Calculated properties

- Ti3Mg2 (space group R-3m, rhombohedral): MACE-MPA-0 (machine-learned potential) (remark: without LO-TO splitting) highest zone-center phonon frequency 276 cm⁻¹
- CaSiO2S (space group P4mm, tetragonal): MACE-MPA-0 (machine-learned potential) (remark: without LO-TO splitting) highest zone-center phonon frequency 566 cm⁻¹
- CdIn2SiO6 (space group R-3, rhombohedral): PET-OMAD-S (machine-learned potential) (remark: without LO-TO splitting) highest zone-center phonon frequency 714 cm⁻¹
- Cd2Zn2SeTe3 (space group R3m, rhombohedral): Stillinger-Weber (force field) (remark: without LO-TO splitting) highest zone-center phonon frequency 273 cm⁻¹
- In2Au4AsBi (space group I4/mmm): PET-OMat-S (machine-learned potential) (remark: doubtful: it relaxed to a cell whose proportions differ from the given one's by over 8%; without LO-TO splitting) highest zone-center phonon frequency 140 cm⁻¹
- MgCuNiAl (space group F-43m): DFT (LDA) (remark: without LO-TO splitting) highest zone-center phonon frequency 335 cm⁻¹
- CoIn2Cu (space group P4/mmm, tetragonal): HSE12s (remark: not the ground state; doubtful: it relaxed to a cell whose proportions differ from the given one's by over 8%; without LO-TO splitting) highest zone-center phonon frequency 172 cm⁻¹
- Ir2C (space group Pnnm, orthorhombic): MACE-MPA-0 (machine-learned potential) (remark: without LO-TO splitting) highest zone-center phonon frequency 402 cm⁻¹
- kotulskite (PdTe) (space group P63/mmc), +2.4% uniaxial strain along [1-100]: DFT (PBEsol) (remark: without LO-TO splitting) highest zone-center phonon frequency 189 cm⁻¹
- Y2Fe4Si3Ge (space group Amm2), +2.4% biaxial strain in the (001) plane, other dimensions held: DFT (PBEsol) (remark: without LO-TO splitting) highest zone-center phonon frequency 407 cm⁻¹
- RbKCaH4 (space group I4mm, tetragonal), applied [001]–[100] shear of +1.8%: DFT (r2SCAN) (remark: without LO-TO splitting) highest zone-center phonon frequency 1211 cm⁻¹
- AlB2-type HfB2, uniaxial [1-100] strain of -1%: DFT (PBEsol) (remark: without LO-TO splitting) highest zone-center phonon frequency 851 cm⁻¹